Simulation summary

| formula | symmetry | case | theory | remark | formation energy E_f [eV] |
|---|---|---|---|---|---|
| monoclinic MgZrGe2O7 | C2 | neutral vacancy on the oxygen sublattice (site 3 of 4), 33-atom cell, from the pure elements | DFT (LDA) | doubtful: it includes the strain energy of another functional's geometry | 3.60 |
| PtNi6Ge | P-6m2 | neutral Ni vacancy (site 2 of 2), 24-atom cell, from the pure elements | hybrid DFT (HSE06) | doubtful: it includes the strain energy of another functional's geometry | 0.82 |
| monoclinic Cs3RbCd2Pb2 | Pm | neutral vacancy on the lead sublattice (site 2 of 2), 32-atom cell, from the pure elements | PET-OMat-S+D3(BJ) (machine-learned potential) | - | 1.18 |
| MgLaGa2Al | I-4m2 | neutral Mg-on-Ga antisite, 25-atom cell, from the pure elements | r2SCAN+SOC | doubtful: it includes the strain energy of another functional's geometry | 1.14 |
| cubic SrCaPt | F-43m | neutral calcium-on-strontium antisite, 48-atom cell, from the pure elements | PET-OMat-S (machine-learned potential) | - | -0.16 |
| tetragonal MgPd5Ga | P4/mmm | neutral palladium-on-magnesium antisite, 28-atom cell, from the pure elements | hybrid DFT (HSE06) | doubtful: it includes the strain energy of another functional's geometry | 1.97 |
| Pt5S4Se6 | P-3m1 | neutral Pt vacancy (site 3 of 3), 60-atom cell, from the pure elements | r2SCAN+D3(BJ)-ATM+SOC | doubtful: it includes the strain energy of another functional's geometry | 4.31 |
| Hf3TaS4Se4 | Cm | neutral Se vacancy (site 1 of 4), 24-atom cell, from the pure elements | r2SCAN+D3(BJ) | - | 3.98 |
| triclinic VPt2S4Te2 | P-1 | neutral tellurium-on-vanadium antisite, 36-atom cell, from the pure elements | r2SCAN+D3(BJ) | - | 2.58 |
| hexagonal Sc3Co2In4 | P-6 | neutral vacancy on the cobalt sublattice (9-fold site), 27-atom cell, from the pure elements | DFT-PBEsol | - | 1.33 |
| triclinic NaYP2S6 | P-1 | neutral vacancy on the sulfur sublattice (site 3 of 6), 40-atom cell, from the pure elements | hybrid DFT (HSE06) | - | 1.33 |
| hexagonal MoSi2C3 | P63mc | neutral carbon-on-silicon antisite (site 1 of 2), 48-atom cell, from the pure elements | optB88-vdW | doubtful: it includes the strain energy of another functional's geometry | 3.50 |
| monoclinic Sc2GeO5 | C2/c | neutral vacancy on the oxygen sublattice (site 7 of 8), 48-atom cell, from the pure elements | MACE-MPA-0 (machine-learned potential) | - | 5.65 |
| hexagonal WMoSe4 | P-6m2 | neutral native molybdenum interstitial, 24-atom cell, from the pure elements | rVV10 | - | 4.14 |
| orthorhombic ZrNb2MoS8 | Imm2 | neutral interstitial hydrogen atom, 24-atom cell, from the pure elements | PET-OMat-S (machine-learned potential) | doubtful: it includes the strain energy of another functional's geometry | -0.38 |
| Ti4GeC2P | P-6m2 | neutral C interstitial, 32-atom cell, from the pure elements | DFT-PBEsol | - | 1.79 |
| RbNiInCl6 | P312 | neutral In interstitial, 27-atom cell, from the pure elements | MACE-MPA-0 (machine-learned potential) | - | 0.23 |
| tetragonal In3AlAs4 | I-42m | neutral arsenic-on-aluminum antisite, 40-atom cell, from the pure elements | rev-vdW-DF2 | doubtful: it includes the strain energy of another functional's geometry | 2.19 |
| rhombohedral Cu2Al5 | R-3m | neutral aluminum-on-copper antisite, 49-atom cell, Al-rich | MACE-MPA-0 (machine-learned potential) | - | 0.13 |
| orthorhombic Ca2GeP2 | Cmc21 | neutral phosphorus-on-germanium antisite, 30-atom cell, from the pure elements | DFT-PBEsol | - | 0.45 |
| triclinic Pb8S5Se3 | P-1 | neutral vacancy on the sulfur sublattice (site 2 of 3), 32-atom cell, from the pure elements | optB88-vdW | doubtful: it includes the strain energy of another functional's geometry | 2.65 |
| monoclinic Ti10VSb5 | C2 | neutral vacancy on the titanium sublattice (15-fold site), 32-atom cell, from the pure elements | MACE-MPA-0 (machine-learned potential) | - | 1.58 |
| tetragonal La8As5P | I-4 | neutral vacancy on the lanthanum sublattice (3-fold site), 28-atom cell, from the pure elements | DFT-PBEsol | - | 2.07 |
| Sr2AgGeSi2 | Fmmm | neutral Ge-on-Si antisite, 24-atom cell, from the pure elements | DFT (LDA) | doubtful: it includes the strain energy of another functional's geometry | -0.14 |